First-principles data

Crystal	System	Theory	Remark	Result
amorphous SiBCN with 8% H (modelled as Si28B24N54C8H10)	reaction Si-C + CH3OH → Si-OCH3 + H-C of one molecule with one Si-C bond, at one 1.81 Å bond picked as typical, with the attacked Si bonded to 2 N and 2 C, and the leaving C to 2 B and 2 Si at angles of 81°, 104° and 132° to the bond	r2SCAN+rVV10	this method missed its lab check on reaction energies; the glass is a bond-switching model; other bonds change too; this glass's gap and easiest reactions may be those of defects; the attacked bond doesn't fully break	product-state energy with the free molecule plus empty glass as the zero of energy (negative = more stable) 1.97 eV
bond scission in Al(CH3)3* to give Al(CH3)2* and CH3* on Al-terminated RuAl(100) with a pre-existing F adlayer of 13.0 atoms per nm²	lateral cell area: 1.07 nm²	optB88-vdW//rev-vdW-DF2	this method puts whole depositions too far uphill; the surface itself rearranges; the layer rearranges into a higher form than its reference, and a lower one may exist	ΔE_rxn (species adsorbed separately) -0.92 eV
surface reaction HCOOH_ads → CHOH_ads + O_ads on Ir(111) with 3.9 × 10¹⁴ cm⁻² of preadsorbed CO	lateral cell area: 1.03 nm²	optB88-vdW//rev-vdW-DF2	not checked against measurements	ΔE_rxn (species adsorbed separately) 0.35 eV
Ge(111), with one H on each top Ge atom	etch step (*Ge)SiHF2 → *GeH + SiF2(g) (SiF2 leaving), 1.25 nm² cell	RPBE//r2SCAN+rVV10	r2SCAN+rVV10 missed its lab check on desorption	energy change on reaction to the separated products 1.30 eV